DFT results

hexagonal CaSn3O4 (P-62c), (10-10) facet
functional: r²SCAN
surface energy: 0.33 J/m2